Computed values

GaGd₃O₆ (1 3 1) surface in Cmc2₁ / DFT (r2SCAN) / γ_surf 1.32 J/m2
Tb3Si2S8I in C2/c, (101) surface / DFT (r2SCAN) / γ_surf 0.37 J/m2
ordered Mg₀.₂₅Cd₀.₇₅Se (1 2 0) surface in Pmn2₁ / r2SCAN+rVV10 / γ_surf 0.48 J/m2
Au₄Ag₂Sr (1 1 0) surface in I4/mmm / DFT (r2SCAN) / γ_surf 0.72 J/m2
Ta₃Mg₅N₈ (011̄2) surface in R3̄m / DFT (r2SCAN) / γ_surf 1.28 J/m2
Li3RhH4 in Cmcm, (010) surface / DFT (r2SCAN) / γ_surf 0.38 J/m2
AlNiGe (1 0 0) surface in F4̄3m, no spin / r2SCAN+rVV10 / γ_surf 2.06 J/m2
Ru₄Cu₃O₁₂ (1 1 0) surface in Im3̄ / DFT (r2SCAN) / γ_surf 1.40 J/m2
Hf3Co8Cu in R3m, (10-14) surface / DFT (r2SCAN) / γ_surf 2.49 J/m2
PbCuAsO4 in P-1, (-111) surface / r2SCAN+rVV10 / γ_surf 0.52 J/m2
Rh₂Mg₃Li (1 0 0) surface in Fd3̄m / DFT (r2SCAN) / γ_surf 1.27 J/m2
Ga₃CuEr₃ (1 0 0) surface in C2/m / DFT (r2SCAN) / γ_surf 1.35 J/m2